Computed values

Calculations on Cu2ZnGeS2Te2 [Fmm2] with r²SCAN yield a lattice parameter along the a axis of 7.925 Å, a b-axis lattice constant of 8.097 Å, a c-axis lattice parameter of 11.29 Å, a crystal density of 5.357 g/cm3, a mean NN distance of 2.384 Å and an avg. distance from Ge to its 4 NNs of 2.452 Å.